PBEsol gives CaRuIrSi2 [I-4m2] a calculated band gap of 0.00 eV.

PBEsol gives a (100)-oriented Rb2PdSSe surface [#36] (film 3.7 angstroms in thickness) a calculated band gap of 0.70 eV.